Simulation summary

Task: estimate the optB86b-vdW on r2SCAN geometries result for Rh impurity in cubic ZrN [Fm-3m] (chemical potentials bounded by the elemental phases or spontaneous vacancy formation, competing compounds not considered) (remark: the same calculation in r2SCAN missed its lab check).
Answer: Q (V_Zr mechanism, equilibrium, Zr-rich, from the most stable site) 7.26 eV, activation energy for N-vacancy-mediated diffusion at equilibrium under Zr-rich conditions, referenced to the most stable site 3.30 eV, activation energy for Zr-vacancy-mediated diffusion at equilibrium under N-rich conditions, referenced to the most stable site 2.59 eV and Q (V_N mechanism, equilibrium, N-rich, from the most stable site) 9.91 eV